Relaxed structures from a DFT study of interstitial Be at the As core of the 30° Shockley partial in GaAs (F-43m)

They can include metastable forms and reference structures, such as a clean host or a free molecule. Learned potentials proposed many of the starting structures, and made any amorphous part.

The defect in the dipole's cell (As288BeGa288, charge +2), relaxed in r2SCAN:
577
Lattice="21.4436 -19.6645 0.9696 20.3312 19.6645 -0.8532 0 0 16.0337" pbc="T T T"
As 12.495 9.407 -0.361
Ga 28.727 10.237 -0.289
As 17.195 6.134 -0.186
As 24.154 6.126 -0.154
Ga 19.515 6.942 -0.154
Ga 26.461 6.942 -0.206
As 19.489 9.399 -0.169
As 26.43 9.396 -0.213
Ga 14.828 10.214 -0.236
Ga 21.806 10.21 -0.164
As 14.854 12.676 -0.208
Ga 24.123 13.485 -0.157
As 21.917 2.854 -0.072
Ga 17.26 3.68 -0.117
Ga 24.223 3.673 -0.097
As 21.811 12.669 -0.129
Ga 17.184 13.486 -0.138
As 24.156 15.944 -0.081
Ga 22.032 0.401 0.047
As 17.25 15.944 -0.049
Ga 19.579 16.777 -0.025
Be 9.462 -0.66 0.133
As 12.869 -0.431 0.132
Ga 15.151 0.413 0.053
Ga 26.866 -2.86 0.239
Ga 12.962 -2.892 0.275
As 29.297 -6.939 0.402
As 31.643 -3.59 0.396
Ga 10.708 -6.223 0.457
Ga 31.624 -6.072 0.496
As 10.694 -3.784 0.465
As 8.389 -6.989 0.593
Ga 6.13 -2.895 0.725
Ga 33.995 -2.813 0.859
As 6.252 -0.418 0.879
Ga 3.971 0.432 0.941
As 41.212 -0.424 1.105
Ga 38.925 0.414 1.168
As 4.227 2.882 1.199
As 34.161 -0.372 1.289
Ga 6.583 3.689 1.268
As 6.641 6.146 1.368
Ga 34.49 3.746 1.506
As 34.531 6.187 1.541
Ga 8.986 6.929 1.556
Ga 11.329 10.252 1.617
As 11.42 2.81 1.698
As 32.192 2.991 1.679
As 13.687 6.13 1.723
Ga 29.911 7.001 1.672
As 29.892 9.441 1.692
Ga 13.742 3.673 1.802
As 27.625 6.137 1.79
Ga 16.016 6.945 1.804
Ga 22.992 6.936 1.85
As 16 9.403 1.782
As 22.96 9.391 1.838
Ga 18.324 10.213 1.832
Ga 25.27 10.201 1.801
As 25.26 12.654 1.833
As 18.433 2.859 1.91
As 25.386 2.857 1.911
Ga 20.747 3.671 1.92
Ga 27.684 3.68 1.851
As 20.679 6.125 1.859
As 18.34 12.673 1.868
Ga 20.66 13.489 1.885
As 23.224 -0.418 2.048
As 30.045 -0.413 1.954
Ga 25.525 0.403 2.01
As 20.715 15.948 1.971
Ga 23.033 16.782 1.951
As 16.263 -0.413 2.098
Ga 18.567 0.408 2.059
As 18.729 -16.788 2.211
Ga 21.04 -15.954 2.174
As 21.048 -3.683 2.19
Ga 16.401 -2.866 2.21
Ga 23.362 -2.871 2.193
As 9.533 -0.597 2.246
Ga 11.743 0.405 2.151
As 21.109 -13.5 2.255
Ga 16.501 -12.668 2.314
Ga 23.429 -12.679 2.264
As 16.507 -10.218 2.336
As 23.454 -10.224 2.292
Ga 18.816 -9.404 2.292
Ga 25.779 -9.413 2.335
As 18.794 -6.951 2.273
As 25.772 -6.956 2.307
Ga 14.153 -6.148 2.345
Ga 21.107 -6.137 2.258
As 14.103 -3.693 2.292
As 28.055 -3.681 2.285
Ga 30.374 -2.825 2.322
Ga 28.097 -6.138 2.379
Ga 32.168 0.651 2.385
As 30.451 -10.26 2.484
Ga 11.872 -9.421 2.454
As 11.851 -6.971 2.472
As 32.793 -6.936 2.535
Ga 9.546 -3.017 2.515
Ga 7.231 -6.205 2.622
As 7.24 -3.762 2.694
Ga 35.132 -6.153 2.754
As 35.189 -3.693 2.844
Ga 37.541 -2.893 2.931
Ga 7.43 0.451 2.913
As 2.861 -0.417 2.955
Ga 0.567 0.422 3.023
As 37.784 -0.439 3.152
Ga 35.501 0.363 3.257
As 7.773 2.864 3.286
As 35.617 2.851 3.463
Ga 10.161 3.594 3.621
As 10.161 6.077 3.598
Ga 33.38 6.995 3.558
As 12.494 9.406 3.649
Ga 31.088 3.848 3.691
As 31.053 6.262 3.681
Ga 12.491 6.931 3.701
Ga 28.737 10.221 3.72
As 14.932 2.852 3.847
As 28.845 2.859 3.843
As 17.19 6.128 3.824
Ga 26.466 6.947 3.799
As 19.488 9.396 3.839
As 26.432 9.399 3.795
Ga 14.825 10.218 3.774
Ga 21.805 10.209 3.845
As 14.846 12.683 3.803
As 21.92 2.854 3.933
Ga 17.255 3.673 3.895
Ga 24.223 3.67 3.909
As 24.16 6.125 3.852
Ga 19.511 6.939 3.855
As 21.812 12.668 3.88
Ga 17.176 13.487 3.874
Ga 24.125 13.485 3.855
As 24.168 15.946 3.933
Ga 22.061 0.402 4.039
Ga 28.919 0.378 3.979
As 17.235 15.947 3.97
Ga 19.562 16.777 3.986
As 19.764 -0.415 4.055
As 26.633 -0.423 4.056
Ga 15.094 0.407 4.101
As 22.187 -16.781 4.172
Ga 17.576 -15.963 4.229
Ga 24.516 -15.951 4.181
As 17.577 -3.687 4.21
As 24.537 -3.691 4.219
Ga 19.881 -2.868 4.181
As 12.789 -0.436 4.223
As 17.643 -13.505 4.302
As 24.588 -13.496 4.269
Ga 19.953 -12.681 4.265
Ga 26.92 -12.683 4.333
As 19.971 -10.225 4.293
Ga 15.351 -9.41 4.348
Ga 22.288 -9.409 4.291
As 15.328 -6.96 4.332
As 22.272 -6.954 4.271
Ga 17.634 -6.141 4.276
Ga 24.593 -6.145 4.296
Ga 12.952 -2.888 4.306
Ga 26.855 -2.868 4.254
As 13.048 -10.232 4.428
As 26.953 -10.222 4.353
As 29.3 -6.935 4.409
As 31.659 -3.587 4.4
Ga 29.288 -9.408 4.461
Ga 10.688 -6.174 4.503
Ga 31.629 -6.07 4.501
As 10.666 -3.714 4.546
As 8.389 -6.997 4.607
Ga 6.151 -2.903 4.74
Ga 34.035 -2.85 4.852
As 6.331 -0.436 4.904
Ga 32.249 0.647 4.868
Ga 4.038 0.428 4.969
As 41.162 -0.421 5.12
Ga 38.869 0.416 5.202
As 4.236 2.883 5.211
As 34.373 -0.437 5.283
Ga 6.582 3.699 5.282
As 6.641 6.153 5.378
Ga 34.51 3.751 5.479
As 34.538 6.189 5.541
As 32.228 2.972 5.642
Ga 8.986 6.934 5.563
Ga 11.328 10.255 5.625
As 11.383 2.782 5.715
As 13.676 6.112 5.734
Ga 29.906 7.002 5.712
As 29.893 9.438 5.715
Ga 13.723 3.647 5.814
Ga 27.676 3.682 5.83
As 27.619 6.137 5.798
Ga 16.007 6.934 5.812
As 15.995 9.394 5.787
As 22.96 9.389 5.845
Ga 18.321 10.206 5.84
Ga 25.269 10.197 5.811
As 25.257 12.648 5.846
As 18.444 2.858 5.915
As 25.379 2.855 5.92
Ga 20.754 3.672 5.927
As 20.683 6.126 5.865
Ga 22.995 6.935 5.855
As 18.338 12.665 5.874
Ga 20.656 13.485 5.89
As 30.242 -0.356 5.951
Ga 18.614 0.409 6.045
Ga 25.49 0.4 6.046
As 20.708 15.944 5.973
Ga 23.022 16.781 5.952
As 16.329 -0.423 6.068
As 23.2 -0.422 6.069
As 18.716 -16.786 6.223
Ga 21.032 -15.952 6.184
As 21.046 -3.685 6.2
Ga 16.424 -2.877 6.211
Ga 23.358 -2.874 6.203
As 21.105 -13.498 6.264
Ga 16.506 -12.666 6.317
Ga 23.426 -12.675 6.272
As 16.509 -10.218 6.344
As 23.454 -10.219 6.3
Ga 18.817 -9.404 6.301
Ga 25.781 -9.406 6.346
As 18.794 -6.952 6.283
As 25.779 -6.947 6.316
Ga 14.171 -6.168 6.346
Ga 21.106 -6.139 6.268
As 14.134 -3.716 6.285
As 28.078 -3.661 6.29
Ga 30.403 -2.789 6.321
Ga 11.628 0.379 6.269
Ga 11.885 -9.461 6.446
As 11.881 -7.026 6.445
Ga 28.108 -6.123 6.386
As 30.451 -10.256 6.492
As 32.789 -6.934 6.546
Ga 7.229 -6.215 6.634
Ga 9.525 -3.013 6.635
As 7.224 -3.774 6.723
Ga 35.127 -6.151 6.773
As 35.172 -3.691 6.878
Ga 37.519 -2.88 6.949
As 2.836 -0.415 6.934
Ga 0.556 0.427 7.004
Ga 7.342 0.438 6.987
As 37.699 -0.418 7.198
As 9.513 -0.618 7.268
Ga 35.402 0.442 7.34
As 7.754 2.858 7.298
As 35.596 2.901 7.483
Ga 10.148 3.604 7.633
As 10.154 6.083 7.607
Ga 33.38 6.977 7.567
Ga 31.088 3.724 7.679
As 31.073 6.175 7.68
Ga 12.488 6.932 7.708
As 12.492 9.406 7.655
Ga 28.726 10.222 7.73
As 14.952 2.852 7.849
As 28.816 2.881 7.843
As 17.196 6.133 7.831
Ga 26.46 6.936 7.811
As 19.487 9.397 7.848
As 26.428 9.388 7.804
Ga 14.826 10.212 7.781
As 14.851 12.674 7.808
Ga 29.001 0.436 7.915
As 21.92 2.853 7.944
Ga 17.265 3.681 7.897
Ga 24.224 3.671 7.919
As 24.154 6.124 7.862
Ga 19.516 6.941 7.862
Ga 21.803 10.207 7.853
As 21.803 12.664 7.889
Ga 17.179 13.484 7.878
Ga 24.113 13.478 7.862
As 24.134 15.935 7.94
As 26.7 -0.411 8.035
As 17.241 15.943 7.967
Ga 19.566 16.777 7.99
As 12.975 -0.462 8.148
As 19.752 -0.416 8.076
Ga 15.221 0.413 8.064
Ga 22.046 0.4 8.06
As 22.184 -16.779 8.177
Ga 17.573 -15.956 8.243
Ga 24.513 -15.946 8.187
As 17.58 -3.691 8.223
As 24.544 -3.683 8.226
Ga 19.882 -2.869 8.193
As 17.64 -13.499 8.313
As 24.585 -13.492 8.275
Ga 19.951 -12.679 8.275
Ga 26.92 -12.686 8.345
As 19.972 -10.222 8.303
Ga 22.289 -9.406 8.3
As 15.328 -6.969 8.346
As 22.275 -6.95 8.279
Ga 17.633 -6.145 8.288
Ga 24.597 -6.139 8.304
Ga 12.994 -2.924 8.299
Ga 26.865 -2.86 8.256
As 13.043 -10.245 8.442
As 26.952 -10.224 8.363
Ga 15.347 -9.42 8.359
As 29.296 -6.935 8.42
As 31.642 -3.588 8.412
Ga 29.285 -9.409 8.47
Ga 10.734 -6.314 8.482
Ga 31.623 -6.07 8.512
As 10.763 -3.904 8.494
As 8.394 -7.008 8.613
Ga 6.1 -2.899 8.744
Ga 33.995 -2.812 8.875
As 6.129 -0.426 8.906
Ga 3.891 0.451 8.989
As 41.189 -0.422 9.113
Ga 38.908 0.416 9.18
As 4.215 2.891 9.224
As 34.163 -0.37 9.305
Ga 6.582 3.687 9.296
As 6.637 6.145 9.393
Ga 34.49 3.745 9.525
As 34.53 6.185 9.562
Ga 8.982 6.932 9.575
Ga 11.328 10.253 9.633
As 11.432 2.809 9.696
As 32.192 2.99 9.697
As 13.691 6.13 9.736
Ga 29.911 6.992 9.69
As 29.895 9.429 9.71
As 9.582 -0.628 9.809
Ga 13.75 3.674 9.813
As 27.624 6.132 9.807
Ga 16.018 6.945 9.82
As 15.999 9.403 9.798
Ga 18.323 10.212 9.849
Ga 25.272 10.202 9.816
As 25.264 12.655 9.847
As 18.442 2.86 9.924
As 25.385 2.855 9.929
Ga 20.752 3.674 9.935
Ga 27.683 3.677 9.869
As 20.683 6.127 9.874
Ga 22.995 6.938 9.866
As 22.962 9.392 9.854
As 18.335 12.67 9.885
Ga 20.652 13.486 9.901
As 30.044 -0.413 9.972
Ga 25.525 0.401 10.03
As 20.697 15.944 9.987
Ga 23.008 16.777 9.964
As 16.32 -0.42 10.102
As 23.224 -0.419 10.07
Ga 11.775 0.395 10.077
Ga 18.606 0.41 10.074
As 18.721 -16.786 10.228
Ga 21.031 -15.95 10.191
As 21.05 -3.683 10.21
Ga 16.428 -2.874 10.224
Ga 23.363 -2.871 10.211
As 21.104 -13.496 10.272
Ga 16.501 -12.67 10.332
Ga 23.424 -12.676 10.281
As 23.451 -10.221 10.309
Ga 18.816 -9.405 10.311
As 18.796 -6.952 10.294
As 25.77 -6.954 10.326
Ga 21.108 -6.138 10.277
As 14.14 -3.717 10.305
As 28.054 -3.68 10.303
Ga 30.374 -2.825 10.34
As 16.508 -10.22 10.357
Ga 25.777 -9.41 10.355
Ga 14.172 -6.171 10.359
Ga 28.096 -6.136 10.398
Ga 9.565 -3.023 10.425
Ga 32.168 0.651 10.403
As 30.449 -10.257 10.501
Ga 11.889 -9.47 10.472
As 11.886 -7.037 10.484
As 32.792 -6.935 10.552
Ga 7.237 -6.197 10.633
As 7.251 -3.751 10.695
Ga 35.131 -6.153 10.771
Ga 7.477 0.406 10.801
As 35.186 -3.693 10.861
Ga 37.538 -2.892 10.949
As 2.779 -0.421 10.97
Ga 0.508 0.429 11.043
As 37.782 -0.438 11.171
Ga 35.498 0.364 11.277
As 7.802 2.822 11.286
As 35.615 2.852 11.484
Ga 10.179 3.593 11.622
As 10.165 6.075 11.608
Ga 33.382 6.991 11.585
Ga 31.087 3.846 11.71
As 31.053 6.261 11.7
Ga 12.495 6.934 11.713
As 12.494 9.408 11.664
Ga 28.737 10.22 11.733
As 17.195 6.132 11.839
Ga 26.466 6.947 11.816
As 26.432 9.398 11.81
Ga 14.825 10.22 11.79
As 14.845 12.684 11.82
As 14.944 2.857 11.856
As 28.845 2.859 11.862
Ga 17.263 3.678 11.907
Ga 24.223 3.671 11.927
As 24.16 6.126 11.869
Ga 19.515 6.941 11.871
As 19.49 9.398 11.855
Ga 21.806 10.21 11.861
As 21.812 12.668 11.894
Ga 17.175 13.488 11.892
Ga 24.124 13.485 11.864
As 24.163 15.944 11.937
Ga 28.918 0.378 11.998
As 21.919 2.855 11.951
As 17.231 15.946 11.989
Ga 19.557 16.777 12.007
As 12.842 -0.443 12.139
As 19.765 -0.414 12.087
As 26.632 -0.423 12.076
Ga 15.129 0.411 12.069
Ga 22.062 0.403 12.064
As 22.173 -16.778 12.19
Ga 17.573 -15.962 12.248
Ga 24.504 -15.942 12.199
As 17.581 -3.687 12.236
As 24.536 -3.689 12.24
Ga 19.884 -2.867 12.204
As 17.642 -13.504 12.322
As 24.582 -13.49 12.287
Ga 19.951 -12.68 12.285
As 19.97 -10.224 12.313
Ga 22.286 -9.408 12.311
As 22.271 -6.953 12.291
Ga 17.636 -6.141 12.299
Ga 24.592 -6.143 12.316
Ga 12.971 -2.898 12.295
Ga 26.854 -2.868 12.273
Ga 26.917 -12.683 12.353
As 26.952 -10.222 12.371
Ga 15.352 -9.412 12.371
As 15.332 -6.962 12.36
As 29.3 -6.935 12.427
As 31.658 -3.587 12.417
As 13.051 -10.238 12.464
Ga 29.287 -9.409 12.479
Ga 10.705 -6.21 12.471
Ga 31.629 -6.071 12.519
As 10.695 -3.761 12.454
As 8.393 -6.998 12.614
Ga 6.14 -2.892 12.734
As 6.274 -0.418 12.822
Ga 34.035 -2.851 12.871
Ga 3.99 0.433 12.937
Ga 32.251 0.647 12.887
As 41.147 -0.422 13.153
Ga 38.858 0.415 13.229
As 4.232 2.881 13.218
As 34.374 -0.438 13.304
Ga 6.594 3.674 13.275
As 6.645 6.136 13.386
Ga 34.509 3.751 13.503
As 34.538 6.191 13.568
Ga 8.989 6.925 13.576
Ga 11.328 10.252 13.642
As 11.421 2.819 13.714
As 32.228 2.972 13.661
As 13.689 6.13 13.746
Ga 29.906 7.008 13.73
As 29.892 9.445 13.732
Ga 13.748 3.673 13.826
Ga 27.675 3.684 13.848
As 27.62 6.14 13.816
Ga 16.017 6.945 13.827
As 16.001 9.403 13.804
Ga 25.271 10.2 13.825
As 18.44 2.86 13.933
As 25.379 2.856 13.938
Ga 20.751 3.672 13.944
As 20.682 6.126 13.883
Ga 22.995 6.937 13.872
As 22.961 9.391 13.862
Ga 18.326 10.211 13.856
As 18.343 12.669 13.89
As 25.259 12.653 13.856
Ga 20.661 13.488 13.906
As 30.242 -0.356 13.969
As 20.717 15.946 13.989
Ga 23.033 16.781 13.963
As 9.475 -0.588 14.057
As 16.293 -0.415 14.09
As 23.197 -0.421 14.093
Ga 11.718 0.413 14.138
Ga 18.589 0.409 14.069
Ga 25.488 0.402 14.066
As 18.713 -16.787 14.242
Ga 21.027 -15.951 14.204
As 21.044 -3.684 14.223
Ga 16.413 -2.868 14.228
Ga 23.356 -2.872 14.224
As 21.103 -13.497 14.283
Ga 16.506 -12.665 14.339
Ga 23.423 -12.673 14.292
As 23.454 -10.218 14.318
Ga 18.816 -9.403 14.322
As 18.792 -6.95 14.307
As 25.779 -6.947 14.334
Ga 21.105 -6.138 14.289
As 14.118 -3.7 14.304
As 28.078 -3.661 14.308
Ga 30.403 -2.789 14.339
As 16.508 -10.215 14.368
Ga 25.781 -9.405 14.363
Ga 14.162 -6.155 14.364
Ga 28.108 -6.123 14.404
As 30.452 -10.263 14.508
Ga 11.878 -9.436 14.471
As 11.865 -6.992 14.467
Ga 9.531 -3.026 14.489
As 32.789 -6.936 14.563
Ga 7.23 -6.207 14.64
As 7.227 -3.762 14.714
Ga 35.127 -6.152 14.791
As 35.173 -3.691 14.897
As 2.857 -0.416 14.942
Ga 7.348 0.46 14.881
Ga 37.52 -2.881 14.97
Ga 0.571 0.424 15.025
As 37.701 -0.42 15.226
As 7.776 2.857 15.304
Ga 35.404 0.44 15.363
As 35.598 2.898 15.502
Ga 10.173 3.596 15.644
As 10.161 6.077 15.622
Ga 33.375 6.993 15.589
Ga 31.089 3.729 15.696
As 31.072 6.181 15.698
Ga 12.493 6.933 15.724
Ga 29.002 0.438 15.932
As 14.943 2.858 15.869
As 28.817 2.884 15.859
As 19.73 -0.414 16.099
As 26.703 -0.41 16.051
As 22.189 -16.78 16.191
Ga 24.518 -15.949 16.199
As 17.563 -3.682 16.244
As 24.545 -3.683 16.244
Ga 19.87 -2.866 16.213
Ga 17.575 -15.957 16.263
As 17.642 -13.5 16.332
As 24.589 -13.495 16.29
Ga 19.952 -12.679 16.295
As 19.974 -10.223 16.321
Ga 22.29 -9.406 16.319
As 22.277 -6.951 16.297
Ga 17.623 -6.137 16.307
Ga 24.598 -6.139 16.321
Ga 26.924 -12.692 16.353
As 26.954 -10.229 16.376
Ga 15.341 -9.409 16.379
As 15.316 -6.955 16.368
As 13.034 -10.223 16.467
Ga 29.287 -9.413 16.485
